DFT results

Crystal  Space group  Case  Theory  Result
HfTi2Pt4Sb4  I-42m  -  r2SCAN  frequency of the lowest Γ-point optical mode (negative values denote imaginary frequencies) 88.94 cm^-1; isotropic average of the lattice thermal conductivity tensor at 300 K 9.589 W m-1 K-1; in-plane (⊥ c) lattice thermal conductivity at 300 K 9.572 W m-1 K-1; lattice contribution to the c-axis thermal conductivity at 300 K 9.622 W m-1 K-1; lattice thermal conductivity (κ$_{xx}$ + κ$_{yy}$ + κ$_{zz}$)/3 at 300 K with one isotope per element 9.668 W m-1 K-1
β-SrGeP$_2$O$_8$  -  +1% uniaxial strain along [010], other dimensions held  PBEsol  frequency of the lowest Γ-point optical mode (negative values denote imaginary frequencies) 35.93 cm^-1; average ε$_∞$ 3.016; zero-frequency electronic refractive index (directional average) 1.737
Ba2Ag5LaSe5S  Cm  +1% biaxial strain in the (010) plane  PBEsol  frequency of the lowest Γ-point optical mode (negative values denote imaginary frequencies) 34.66 cm^-1
TaPt$_2$  Immm, No. 71  +1.2% shear strain between [100] and [010]  PBEsol  frequency of the lowest Γ-point optical mode (negative values denote imaginary frequencies) 108.9 cm^-1
B$_2$NP  P3m1, No. 156  +1% biaxial strain in the (10-10) plane  r2SCAN  frequency of the lowest Γ-point optical mode (negative values denote imaginary frequencies) 289.9 cm^-1
Co$_3$Al  Fm$\bar{3}$m, No. 225  -  LDA  frequency of the lowest Γ-point optical mode (negative values denote imaginary frequencies) 237.9 cm^-1
L12 Pt$_3$In  -  +1.6% biaxial strain in the (111) plane  PBEsol  frequency of the lowest Γ-point optical mode (negative values denote imaginary frequencies) 93.64 cm^-1
Ti6Ga2C  P4/mmm  +1% uniaxial strain along [001]  r2SCAN  frequency of the lowest Γ-point optical mode (negative values denote imaginary frequencies) 138.2 cm^-1
Ti$_2$CSi MAX phase  -  +0.5% biaxial strain in the (0001) plane  PET-MAD-S 1.6 (machine-learned potential)  frequency of the lowest Γ-point optical mode (negative values denote imaginary frequencies) 121.2 cm^-1
TaMo$_5$  Cmmm, No. 65  at 5 GPa  PET-OMat-S (machine-learned potential)  frequency of the lowest Γ-point optical mode (negative values denote imaginary frequencies) 158.2 cm^-1
Rh$_3$Ru  Pm$\bar{3}$m, No. 221  -  r2SCAN  frequency of the lowest Γ-point optical mode (negative values denote imaginary frequencies) 173.2 cm^-1
ordered Sn$_{0.25}$Ge$_{0.75}$S$_{0.5}$Se$_{0.5}$  R3m, No. 160  -1% biaxial strain in the (0001) plane  PBEsol  frequency of the lowest Γ-point optical mode (negative values denote imaginary frequencies) 54.92 cm^-1